First-principles data

clean RuAl(110) slab, S atom (bonded to O and Cl, and to Al of the surface) of intact adsorbed SOCl2, adsorbed at an areal density of 1.00/nm²
functional: r2SCAN+rVV10
remark: partly dissociated, with a bond stretched by over 18%; at best metastable, as a reacted form is lower
internuclear distance of the sulfur-oxygen bond: 1.54 Å
internuclear distance of the sulfur-chlorine bond: 2.42 Å
S–Al bond length to the surface: 2.57 Å
height relative to the topmost heavy atom of the surface before adsorption: 2.5 Å